Simulation summary

At the SevenNet-l3i5 (machine-learned potential) level, a neutral oxygen vacancy (VO) (site 4 of 6) in LiH<sub>3</sub>Se<sub>2</sub>O<sub>6</sub> [Pc] (48-site supercell, all Δμ = 0 relative to the elemental phases) shows a defect formation energy of 2.85 eV.

At the HSE06+D3(BJ) level, a two-dimensional (2D) nanosheet of Hf<sub>2</sub>TiSnS<sub>8</sub> [C2/m] (2-layer stack) shows a calculated bandgap of 1.41 eV.

According to r²SCAN+rVV10+SOC, Ir<sub>3</sub>Al<sub>4</sub>(0001) surface [R-3m] (20.2-Å-thick slab) has a vacuum work function of 4.62 eV.

According to r²SCAN+D3(BJ), I substituting for Se (site 3 of 7) in Ga8TeSe7 [P1] (1 in 14) has an a of 3.834 Å, a b-axis lattice constant of 6.640 Å, a lattice parameter c of 16.74 Å, an average of the 3 shortest interatomic distances from the doping site of 2.789 Å and a change in average atomic volume of 2.110 %.

According to mBEEF, Sr<sub>2</sub>SnO<sub>4</sub> [Fddd] has a formation energy per atom of -2.57 eV per atom.

At the HSE level, AgInGeO<sub>4</sub>(100) surface [I-4] (13.5-Å-thick slab) shows a calculated minimum direct band gap of 2.201 eV.

At the r²SCAN level, Mo substituting for Ir in B2 IrAl [Pm-3m] (25% Mo) shows an a of 3.021 Å, an average of the 8 shortest interatomic distances from the doping site of 2.616 Å and a change in average atomic volume of 2.841 %.

According to SCAN, Ba<sub>2</sub>PN<sub>3</sub>(110) surface [Cmcm] (16.4-Å-thick slab) has a calculated minimum direct band gap of 1.112 eV.

At the HSE level, Ti<sub>6</sub>RuCu<sub>5</sub>(010) surface [Cmm2] (13.1-Å-thick slab) shows a vacuum work function of 4.21 eV.

According to optPBE-vdW, NpIrSn(10-10) surface [P-62m] (19.0-Å-thick slab) has a vacuum work function of 3.53 eV.

At the r²SCAN level, Fe<sub>4</sub>Pt(110) surface [I4/m] (4.6-Å-thick slab) shows a magnetization M of 2.64 Bohr magnetons per atom.

At the r²SCAN level, MgBi<sub>2</sub>O<sub>6</sub>(001) surface [P4<sub>2</sub>/mnm] (14.7-Å-thick slab) shows an electron affinity (EA) of 6.42 eV.

At the r²SCAN+D3(BJ)-ATM level, a neutral silver-on-gallium antisite defect (AgGa) in AgGaSe<sub>2</sub>O<sub>8</sub> [C2/m] (48 atoms/cell) shows a net spin magnetic moment per cell of 2 μ_B and a maximum local spin moment of 0.627 μ_B.

According to HSE, PrIrGe [Pnma] has a magnetization M of 0.67 Bohr magnetons per atom.

At the r²SCAN level, ZrNb<sub>2</sub>Mo<sub>2</sub>(001) surface [Cmcm] (4.7-Å-thick slab) shows a ⟨d<sub>NN</sub>⟩ of 2.617 Å, a slab thickness d between the centres of the outermost atoms of 2.835 Å and a minimum distance between any two atoms of 2.536 Å.

According to DFT-LDA, TeS [C2] (remark: doubtful: it relaxed to a cell whose proportions differ from the given one's by over 8%) has a bulk elastic modulus of 34 GPa.